Calculated properties

With r2SCAN with the gap of HSE06, with independent particles, we obtain for SiTeS in P21/c an imaginary part of the film's refractive index at 193 nm of 1.59 and a 193 nm refractive index (RI) of the film of 2.35.